Calculated properties

a single Rh adatom at a B step (with a triangular microfacet) of Al(111) by transition-state theory on r2SCAN+rVV10 (remark: this method missed its lab check on barriers; the adatom is metastable, as it's lower once it enters or rearranges the surface; the prefactor is assumed, and may be tenfold off; only a scale, as the barrier is under 3 kT) → rate per path of descending the step by exchange (25 °C) 1.3e+12 s⁻¹, rate per path of descending the step by exchange (100 °C) 1.5e+12 s⁻¹, rate per path of descending the step by exchange (250 °C) 1.8e+12 s⁻¹, rate per path of descending the step by exchange (400 °C) 2e+12 s⁻¹
cubic Y2O3 (Ia-3), N on O's site next to Si on Y's site, charge +1, C1 symmetry by PBEsol at r2SCAN's lattice → mean distance from Si to 3 O neighbours (for the defect's Si) 1.708 Å, bond length N-Si (at the defect) 1.782 Å
Si dangling bond (backed by one Ge, one O and one Si) with Sb in place of the Si near the interface of HfO2/SiO2 on Si0.5Ge0.5(001) strained to Si, 0.6 Å into Si0.5Ge0.5 from interface 1 (top (001) face of Si0.5Ge0.5, in contact with SiO2) by HISS (remark: one site in one model; one charge is only metastable; the same calculation in HSE06 missed its lab check) → transition level above valence band of Si0.5Ge0.5 (0/-1) 1.50 eV, transition level above valence band of Si0.5Ge0.5 (0/-2) 1.37 eV, transition level above valence band of Si0.5Ge0.5 (-1/-2) 1.25 eV
gaseous ZrCl2(OMe), name: dichloro(methoxo)zirconium by binary-encounter-Bethe (BEB) theory on G0W0 levels//ωB97X-D3(BJ) (remark: not checked against measurements) → peak total electron-impact ionization cross section 16.4 Å², electron energy at the peak of the ionization cross section 72 eV
wurtzite AlN (P63mc), Ca on Al's site next to Ge on Al's site, charge +1, spin 1/2, about C1 symmetry, nucleus: Al with 4 N at 1.86 to 1.94 Å, 1.94 Å from the atom with the most spin by PBEsol on HSE06 geometries → quadrupole coupling eQVzz/h of ²⁷Al 8.08 MHz, net spin on the atom (in its Voronoi cell) 0.001 electrons
niobium adatom on rhodium (110) by transition-state theory on PBEsol (remark: the same calculation in r2SCAN+rVV10 missed its lab check on barriers; the adatom is metastable, as it's lower once it enters or rearranges the surface) → rate per path of hopping in the easiest direction (25 °C) 1.3e+07 s⁻¹, rate per path of hopping in the easiest direction (100 °C) 1.4e+08 s⁻¹, rate per path of hopping in the easiest direction (250 °C) 2.1e+09 s⁻¹, rate per path of hopping in the easiest direction (400 °C) 9.3e+09 s⁻¹
TMS-functionalized α-cristobalite SiO2(101) with 2.4 O-TMS and 2.4 OH per nm², F atom (bonded to Si of the surface) of reacted SF4 (split into CH3F3S (with CH3 from the slab, with no bond to the surface) and F (on Si)), adsorbed at an areal density of 0.61/nm² by r2SCAN+rVV10 (remark: one of several forms of this termination; other products may be lower) → bond length F-Si (to the surface) 1.61 Å, height above the adsorbate-free surface's top heavy atom -0.8 Å
aqueous Si–Si hydrolysis of the silicon model cluster SiF3–SiH2OH, pure water, 3 explicit water molecules added, associative alternative to the lowest pathway identified by PBE0-D3(BJ)/SMD//B3LYP-D4 (remark: this method missed its lab check) → Gibbs energy barrier at 25 °C (largest rise from the reactants or any minimum reached first) 85.8 kJ/mol
(-111) face of monoclinic-phase HfO2 hydroxylated to 2.3 terminal and 2.3 bridging OH nm⁻² with 2.3 coadsorbed H2O nm⁻², N atom (in C9H17N2Zr; bonded to 2 C and Zr; N-C 1.44 Å, N-Zr 2.08 Å) of the adsorbed product of the step O-H* + ZrCp(NMe2)3 → O-Zr(C5H5)(NMe2)2* + HNMe2, adsorbed at an areal density of 0.76/nm² by r2SCAN ΔSCF on r2SCAN+rVV10 geometries (remark: not checked against measurements; the product may have lower forms) → core-level N 1s binding-energy shift (relative to N bonded to 2 C and Zr in gaseous ZrCp(NMe2)3, a mean over 3 such atoms) -0.51 eV, initial-state part of the N 1s shift (relative to N bonded to 2 C and Zr in gaseous ZrCp(NMe2)3, a mean over 3 such atoms) 0.38 eV, final-state (screening) part of the N 1s shift (relative to N bonded to 2 C and Zr in gaseous ZrCp(NMe2)3, a mean over 3 such atoms) -0.89 eV
short-circuited Pt(111)/wurtzite AlN(0001)/Pt(111) capacitor, 8 cation planes thick, fcc Pt strained to fit the film, single domain, with 1/3 O added for each outermost cation at its top interface, polarized away from the top interface by LDA on r2SCAN+rVV10 geometries (remark: not checked against measurements; an electrode reconstructed; an interface reacted) → out-of-plane electric field in the film (negative if it opposes the polarization) 0.6 MV/cm
thermal ALD of molybdenum films on Mo(321) from MoOCl4, with Al(CH3)3 as the second reactant, doses: 10 Pa for 2 s then 100 Pa for 10 s, with 5 s purges by a mean-field microkinetic model on RPBE//rev-vdW-DF2 (worse than guessing on published processes) (remark: this model missed its lab check; every site acts as a step edge in the model; saturation is unsure, as dense layers rebuild the surface; etching, with solid Al2O3 favoured; that may be false, as this functional puts deposition too far uphill; the cycles swing, perhaps falsely, and their mean is taken; etching may be this functional's error) → net Mo growth per cycle (300 °C) -0.28 atoms/nm²
interstitial O near the SiO2/Al0.25Ga0.75N interfaces on both polar faces, 0.4 Å into the amorphous SiO2 from interface 2, the N face, (000-1), of Al0.25Ga0.75N against SiO2, bonded to 1 N + 1 Si at charge +1, bonded to 1 Al + 1 Ga + 1 Si at charge -2 by r²SCAN (remark: one site in one model; not converged with the cell's size; the same calculation in HSE06 missed its lab check) → transition level above valence band of Al0.25Ga0.75N (0/-2) 2.46 eV